Simulation summary

1. KNiSe₂O₈ (P1̄, No. 2): r2SCAN+U Neel temperature 7.1 K, mean field temperature 17 K, Curie Weiss temperature 4.5 K, magnon bandwidth 14 meV, fastest magnon speed 3.7 km/s